DFT results

r2SCAN+rVV10 run on PbSnS2 (Amm2), +1% biaxial strain in the (001) plane finished: hole mass (harmonic mean over directions) = 0.219 m_e, energy relative to the unstrained cell = 1.971 meV/atom, mean in-plane stress, positive in tension = 1.256 GPa
rMS-RPBEl run on CaInSbSe (R3m, #160) finished: hole mass (harmonic mean over directions) = 0.160 m_e
r2SCAN run on Ba2SrTi3O9 (Amm2, #38), -1.5% biaxial strain parallel to (010) finished: hole mass (harmonic mean over directions) = 1.220 m_e
rVV10 run on CO2-III (Cmce, #64) finished: hole mass (harmonic mean over directions) = 2.562 m_e
PBEsol run on Tl2SnCl6 (Fm-3m, #225), +0.75% biaxial strain parallel to (001) (remark: doubtful) finished: hole mass (harmonic mean over directions) = 1.441 m_e
LDA run on half-Heusler HfPtPb (F-43m, #216) finished: hole mass (harmonic mean over directions) = 0.288 m_e, shear modulus (Hill average) = 60.96 GPa, Young's modulus (Hill average) = 161.1 GPa, elastic constant C11 = 218.9 GPa, elastic constant C12 = 116.0 GPa
rev-vdW-DF2 run on MgSn3O4 (P4mm, #99) finished: hole mass (harmonic mean over directions) = 0.937 m_e
PBEsol run on triclinic Mg2V2O7, +1% [010] uniaxial strain (remark: doubtful) finished: hole mass (harmonic mean over directions) = 2.497 m_e